{"compound": "amorphous-phase Ga2O3", "system": "O atom (bonded to 3 Ga; 3.00 Å from the defect) at interstitial H (charge +1; as a hydroxyl; nearest metals Ga at 2.3 Å, Ga at 2.4 Å, Ga at 2.7 Å, Ga at 2.7 Å and Ga at 3.0 Å)", "method": "LAK on r2SCAN geometries", "remark": "such values missed their lab check; a learned potential made the glass", "quadrupole coupling C_Q of ¹⁷O [MHz]": 4.11}
{"compound": "amorphous In-Ga-Zn oxide (In:Ga:Zn = 2:1:3)", "system": "O atom (bonded to 1 In and 2 Zn at 1.88 to 2.06 Å), defect-free, quenched sample 3", "method": "HSE06 on r2SCAN geometries", "remark": "such values missed their lab check; a learned potential made the glass", "quadrupole coupling C_Q of ¹⁷O [MHz]": 5.39}
{"compound": "amorphous In-Ga-Zn-O (In:Ga:Zn = 1:1:2)", "system": "O atom (bonded to 2 Ga and 1 Zn; 3.21 Å from the defect) at interstitial H (charge -1; as H on metal; nearest metals Ga at 1.7 Å, Zn at 1.8 Å, Zn at 2.3 Å, Ga at 2.4 Å and Ga at 3.5 Å)", "method": "HSE06 on r2SCAN geometries", "remark": "such values missed their lab check; a learned potential made the glass; usually not the lowest form at this charge", "quadrupole coupling C_Q of ¹⁷O [MHz]": 5.65}
{"compound": "amorphous In-Ga-Zn-O (In:Ga:Zn = 1:4:1)", "system": "O atom (bonded to 1 In, 2 Ga and 1 Zn; 2.88 Å from the defect) at an O vacancy (charge +2; the missing O was bonded to 1 In, 1 Ga and 1 Zn; nearest metals Zn at 2.2 Å, In at 2.4 Å, Ga at 2.7 Å, Ga at 3.2 Å and Ga at 3.8 Å)", "method": "DFT-r2SCAN", "remark": "such values missed their lab check; a learned potential made the glass", "quadrupole coupling C_Q of ¹⁷O [MHz]": 3.59, "field-gradient asymmetry η": 0.51}
{"compound": "amorphous In-Ga-Zn oxide (In:Ga:Zn = 2:1:2)", "system": "O atom (bonded to 3 In at 2.10 to 2.15 Å), defect-free, quenched sample 6", "method": "DFT-r2SCAN", "remark": "such values missed their lab check; a learned potential made the glass", "quadrupole coupling C_Q of ¹⁷O [MHz]": 2.95, "field-gradient asymmetry η": 0.19}
{"compound": "amorphous indium zinc oxide with an atomic In:Zn ratio of 1:2", "system": "O atom (bonded to 1 In and 3 Zn; 2.46 Å from the defect) at an O vacancy (charge +2; the missing O was bonded to 4 Zn; nearest metals Zn at 2.0 Å, Zn at 2.4 Å, Zn at 2.8 Å, Zn at 2.8 Å and Zn at 3.1 Å)", "method": "HSE06 on r2SCAN geometries", "remark": "such values missed their lab check; a learned potential made the glass; includes a lasting rearrangement of the glass; the sign means little, as η is near 1", "quadrupole coupling C_Q of ¹⁷O [MHz]": 4.57}
{"compound": "amorphous indium gallium oxide with an atomic In:Ga ratio of 1:1", "system": "O atom (bonded to 2 In and 1 Ga; 3.28 Å from the defect) at an O vacancy with one H 2.4 Å away (charge -1; as H on metal; the missing O was bonded to 1 In and 2 Ga; the metals nearest to the vacant site are Ga at 1.3 Å, In at 1.9 Å, Ga at 2.2 Å, Ga at 3.6 Å and In at 3.6 Å)", "method": "HSE06 on r2SCAN geometries", "remark": "such values missed their lab check; a learned potential made the glass; metals trap two of the electrons, and in HSE06 such forms are almost never as stable as charge +1", "quadrupole coupling C_Q of ¹⁷O [MHz]": 3.65}
{"compound": "amorphous In-Ga-Zn-O (In:Ga:Zn = 2:3:1)", "system": "O atom (bonded to 2 In, 1 Ga and 1 Zn at 1.91 to 2.26 Å), quenched sample no. 5, free of defects", "method": "HSE06 on r2SCAN geometries", "remark": "such values missed their lab check; a learned potential made the glass", "quadrupole coupling C_Q of ¹⁷O [MHz]": -2.77}
{"compound": "amorphous In-Ga-Zn-O (In:Ga:Zn = 3:2:1)", "system": "O atom (bonded to 2 Ga and 1 Zn; 3.90 Å from the defect) at an O vacancy (charge 0; the missing O was bonded to 3 In; nearest metals In at 1.7 Å, In at 2.0 Å, In at 2.3 Å, Ga at 3.0 Å and Ga at 3.5 Å)", "method": "LAK on r2SCAN geometries", "remark": "such values missed their lab check; a learned potential made the glass", "quadrupole coupling C_Q of ¹⁷O [MHz]": 4.60}
{"compound": "amorphous-phase In2O3", "system": "O atom (bonded to 3 In at 2.04 to 2.20 Å), quenched sample no. 6, free of defects", "method": "DFT-r2SCAN", "remark": "such values missed their lab check; a learned potential made the glass", "quadrupole coupling C_Q of ¹⁷O [MHz]": 4.53, "field-gradient asymmetry η": 0.80}
{"compound": "amorphous In-Ga-Zn-O (In:Ga:Zn = 3:1:1)", "system": "O atom (bonded to 2 In and 1 Ga; 3.62 Å from the defect) at an O vacancy with one H 3.6 Å away (charge -1; as H on metal; the missing O was bonded to 2 In and 1 Zn; the metals nearest to the vacant site are In at 1.6 Å, In at 2.1 Å, In at 2.2 Å, Zn at 2.6 Å and Zn at 3.1 Å)", "method": "DFT-r2SCAN", "remark": "such values missed their lab check; a learned potential made the glass; it may ionize in a larger cell; metals trap two of the electrons, and in HSE06 such forms are almost never as stable as charge +1", "quadrupole coupling C_Q of ¹⁷O [MHz]": 4.19, "field-gradient asymmetry η": 0.55}
{"compound": "amorphous In-Ga oxide (In:Ga = 1:5)", "system": "O atom (bonded to 1 In and 2 Ga at 1.83 to 2.43 Å), defect-free, quenched sample 6", "method": "DFT-r2SCAN", "remark": "such values missed their lab check; a learned potential made the glass", "quadrupole coupling C_Q of ¹⁷O [MHz]": 4.48, "field-gradient asymmetry η": 0.61}
{"compound": "amorphous gallium zinc oxide with an atomic Ga:Zn ratio of 1:2", "system": "O atom (bonded to 2 Ga and 1 Zn; 2.84 Å from the defect) at interstitial H (charge -1; as a hydroxyl; nearest metals Zn at 2.5 Å, Zn at 2.6 Å, Ga at 2.7 Å, Zn at 2.7 Å and Ga at 2.7 Å)", "method": "LAK on r2SCAN geometries", "remark": "such values missed their lab check; a learned potential made the glass; metals trap two of the electrons, and in HSE06 such forms are almost never as stable as charge +1; includes a lasting rearrangement of the glass", "quadrupole coupling C_Q of ¹⁷O [MHz]": 5.26}
{"compound": "amorphous Ga-Zn oxide (Ga:Zn = 1:5)", "system": "O atom (bonded to 4 Zn; 3.42 Å from the defect) at an O vacancy holding two H (charge 0; as two H on metals; the missing O was bonded to 1 Ga and 3 Zn; nearest metals Ga at 1.8 Å, Zn at 2.0 Å, Zn at 2.7 Å, Zn at 2.8 Å and Zn at 3.1 Å)", "method": "LAK on r2SCAN geometries", "remark": "such values missed their lab check; a learned potential made the glass", "quadrupole coupling C_Q of ¹⁷O [MHz]": -1.27}
{"compound": "amorphous In-Zn oxide (In:Zn = 2:1)", "system": "O atom (bonded to 4 In; 3.63 Å from the defect) at an O vacancy (charge 0; the missing O was bonded to 4 In; nearest metals In at 1.4 Å, In at 2.0 Å, In at 2.4 Å, In at 2.8 Å and Zn at 3.7 Å)", "method": "LAK on r2SCAN geometries", "remark": "such values missed their lab check; a learned potential made the glass", "quadrupole coupling C_Q of ¹⁷O [MHz]": 2.15}
{"compound": "amorphous In-Zn oxide (In:Zn = 5:1)", "system": "O atom (bonded to 4 In; 3.60 Å from the defect) at an O vacancy with one H 2.8 Å away (charge -1; as H on metal; the missing O was bonded to 3 In; the metals nearest to the vacant site are In at 1.5 Å, In at 1.9 Å, In at 2.3 Å, In at 2.8 Å and In at 3.4 Å)", "method": "LAK on r2SCAN geometries", "remark": "such values missed their lab check; a learned potential made the glass; metals trap two of the electrons, and in HSE06 such forms are almost never as stable as charge +1", "quadrupole coupling C_Q of ¹⁷O [MHz]": -2.34}
{"compound": "amorphous In-Ga-Zn-O (In:Ga:Zn = 5:1:3)", "system": "O atom (bonded to 2 In, 1 Ga and 1 Zn; 2.63 Å from the defect) at an O vacancy holding one H (charge -1; as H on metal; the missing O was bonded to 2 In, 1 Ga and 1 Zn; nearest metals Ga at 1.8 Å, In at 2.1 Å, In at 2.2 Å, Zn at 2.2 Å and In at 3.5 Å)", "method": "LAK on r2SCAN geometries", "remark": "such values missed their lab check; a learned potential made the glass; it may ionize in a larger cell; metals trap two of the electrons, and in HSE06 such forms are almost never as stable as charge +1", "quadrupole coupling C_Q of ¹⁷O [MHz]": -1.53}
{"compound": "amorphous In-Ga-Zn-O (In:Ga:Zn = 1:2:1)", "system": "O atom (bonded to 1 In, 1 Ga and 1 Zn; 3.01 Å from the defect) at interstitial H (charge +1; as a hydroxyl; nearest metals Ga at 2.4 Å, Ga at 2.5 Å, Zn at 2.9 Å, In at 3.1 Å and Ga at 3.2 Å)", "method": "DFT-r2SCAN", "remark": "such values missed their lab check; a learned potential made the glass", "quadrupole coupling C_Q of ¹⁷O [MHz]": 4.01, "field-gradient asymmetry η": 0.74}
{"compound": "amorphous In-Ga-Zn-O (In:Ga:Zn = 3:1:2)", "system": "O atom (bonded to 3 In and 1 Zn; 3.89 Å from the defect) at interstitial H (charge -1; as H on metal; nearest metals Zn at 1.7 Å, In at 1.8 Å, In at 2.8 Å, In at 2.8 Å and Ga at 3.4 Å)", "method": "LAK on r2SCAN geometries", "remark": "such values missed their lab check; a learned potential made the glass; usually not the lowest form at this charge", "quadrupole coupling C_Q of ¹⁷O [MHz]": -2.06}
{"compound": "amorphous In-Zn oxide (In:Zn = 1:5)", "system": "O atom (bonded to 4 Zn at 1.92 to 2.04 Å) (the higher in coupling of 2 such), defect-free, quenched sample 3", "method": "HSE06 on r2SCAN geometries", "remark": "such values missed their lab check; a learned potential made the glass; the sign means little, as η is near 1", "quadrupole coupling C_Q of ¹⁷O [MHz]": 1.15}
{"compound": "amorphous In-Ga-Zn-O (In:Ga:Zn = 1:3:6)", "system": "O atom (bonded to 1 Ga and 3 Zn; 3.42 Å from the defect) at interstitial H (charge -1; as a hydroxyl; nearest metals Zn at 2.3 Å, Zn at 2.4 Å, Ga at 2.6 Å, Zn at 2.6 Å and In at 3.0 Å)", "method": "HSE06 on r2SCAN geometries", "remark": "such values missed their lab check; a learned potential made the glass; metals trap two of the electrons, and in HSE06 such forms are almost never as stable as charge +1; includes a lasting rearrangement of the glass; the sign means little, as η is near 1", "quadrupole coupling C_Q of ¹⁷O [MHz]": -3.59}
{"compound": "amorphous gallium zinc oxide with an atomic Ga:Zn ratio of 5:1", "system": "O atom (bonded to 3 Ga; 3.09 Å from the defect) at interstitial H (charge -1; as a hydroxyl; nearest metals Ga at 2.4 Å, Ga at 2.5 Å, Ga at 2.8 Å, Ga at 3.0 Å and Ga at 3.2 Å)", "method": "DFT-r2SCAN", "remark": "such values missed their lab check; a learned potential made the glass; metals trap two of the electrons; includes a lasting rearrangement of the glass", "quadrupole coupling C_Q of ¹⁷O [MHz]": 6.49, "field-gradient asymmetry η": 0.37}
{"compound": "amorphous In-Ga-Zn oxide (In:Ga:Zn = 4:1:1)", "system": "O atom (bonded to 3 In; 3.45 Å from the defect) at an O vacancy holding one H (charge -1; as H on metal; the missing O was bonded to 4 In; nearest metals In at 1.6 Å, In at 2.0 Å, In at 2.3 Å, In at 2.7 Å and In at 3.8 Å)", "method": "LAK on r2SCAN geometries", "remark": "such values missed their lab check; a learned potential made the glass; it may ionize in a larger cell; metals trap two of the electrons, and in HSE06 such forms are almost never as stable as charge +1", "quadrupole coupling C_Q of ¹⁷O [MHz]": 4.40}
{"compound": "amorphous In-Ga-Zn oxide (In:Ga:Zn = 10:1:1)", "system": "O atom (bonded to 4 In; 2.82 Å from the defect) at interstitial H (charge +1; as a hydroxyl; nearest metals In at 2.5 Å, In at 2.6 Å, In at 2.6 Å, In at 2.7 Å and In at 3.2 Å)", "method": "LAK on r2SCAN geometries", "remark": "such values missed their lab check; a learned potential made the glass", "quadrupole coupling C_Q of ¹⁷O [MHz]": 1.74}
{"compound": "amorphous Ga-Zn oxide (Ga:Zn = 2:1)", "system": "O atom (bonded to 1 Ga and 2 Zn at 1.81 to 1.95 Å), defect-free, quenched sample 5", "method": "HSE06 on r2SCAN geometries", "remark": "such values missed their lab check; a learned potential made the glass", "quadrupole coupling C_Q of ¹⁷O [MHz]": 4.67}
{"compound": "amorphous InGaZnO4 quenched at 270 K/ps", "system": "O atom (bonded to 1 In and 2 Ga; 3.00 Å from the defect) at interstitial H (charge +1; as a hydroxyl; nearest metals Ga at 2.4 Å, Zn at 2.5 Å, Ga at 3.2 Å, Ga at 3.3 Å and In at 3.4 Å)", "method": "DFT-r2SCAN", "remark": "such values missed their lab check; a learned potential made the glass", "quadrupole coupling C_Q of ¹⁷O [MHz]": 5.59, "field-gradient asymmetry η": 0.40}
{"compound": "amorphous In-Ga-Zn-O (In:Ga:Zn = 2:2:1)", "system": "O atom (bonded to 1 In, 1 Ga and 2 Zn; 3.36 Å from the defect) at interstitial H (charge +1; as a hydroxyl; nearest metals In at 2.7 Å, Zn at 2.9 Å, In at 3.0 Å, Zn at 3.0 Å and In at 3.0 Å)", "method": "DFT-r2SCAN", "remark": "such values missed their lab check; a learned potential made the glass; includes a lasting rearrangement of the glass", "quadrupole coupling C_Q of ¹⁷O [MHz]": 3.25, "field-gradient asymmetry η": 0.39}
{"compound": "amorphous In-Ga oxide (In:Ga = 1:2)", "system": "O atom (bonded to 3 Ga; 2.95 Å from the defect) at an O vacancy (charge 0; the missing O was bonded to 1 In and 3 Ga; nearest metals Ga at 1.6 Å, Ga at 1.7 Å, Ga at 2.3 Å, In at 2.7 Å and Ga at 3.2 Å)", "method": "HSE06 on r2SCAN geometries", "remark": "such values missed their lab check; a learned potential made the glass", "quadrupole coupling C_Q of ¹⁷O [MHz]": 5.77}
{"compound": "amorphous indium gallium oxide with an atomic In:Ga ratio of 2:1", "system": "O atom (bonded to 2 In and 1 Ga; 2.70 Å from the defect) at an O vacancy holding two H (charge 0; as two H on metals; the missing O was bonded to 2 In and 2 Ga; nearest metals Ga at 2.0 Å, Ga at 2.0 Å, In at 2.6 Å, In at 2.6 Å and Ga at 3.5 Å)", "method": "HSE06 on r2SCAN geometries", "remark": "such values missed their lab check; a learned potential made the glass", "quadrupole coupling C_Q of ¹⁷O [MHz]": 4.90}
{"compound": "amorphous gallium zinc oxide with an atomic Ga:Zn ratio of 1:1", "system": "O atom (bonded to 2 Ga and 1 Zn; 2.83 Å from the defect) at an O vacancy holding two H (charge +2; as one H on metal and a hydroxyl; the missing O was bonded to 2 Ga and 1 Zn; nearest metals Zn at 1.7 Å, Ga at 1.8 Å, Ga at 3.0 Å, Ga at 3.1 Å and Ga at 3.6 Å)", "method": "HSE06 on r2SCAN geometries", "remark": "such values missed their lab check; a learned potential made the glass; includes a lasting rearrangement of the glass", "quadrupole coupling C_Q of ¹⁷O [MHz]": 5.00}
{"compound": "amorphous In-Zn oxide (In:Zn = 1:3)", "system": "O atom (bonded to 1 In and 3 Zn at 1.95 to 2.12 Å) (the lower in coupling of 2 such), defect-free, quenched sample 6", "method": "DFT-r2SCAN", "remark": "such values missed their lab check; a learned potential made the glass", "quadrupole coupling C_Q of ¹⁷O [MHz]": -2.64, "field-gradient asymmetry η": 0.70}
{"compound": "amorphous In-Ga-Zn-O (In:Ga:Zn = 5:1:6)", "system": "O atom (bonded to 1 In, 1 Ga and 2 Zn at 1.92 to 2.15 Å), quenched sample no. 6, free of defects", "method": "HSE06 on r2SCAN geometries", "remark": "such values missed their lab check; a learned potential made the glass", "quadrupole coupling C_Q of ¹⁷O [MHz]": -2.30}